formula; symmetry; case; functional; lattice parameter a [angstrom]; cell parameter along the b axis [angstrom]; lattice parameter c [angstrom]; ρ [g/cm3]; mean NN distance [angstrom]; minimum first-shell coordination distance d_min of Pt [angstrom]
TiSn2PtS8; P2/m; -0.75% uniaxial strain along [100]; PBE+D3(BJ); 6.219; 3.579; 10.86; 5.060; 2.448; 2.397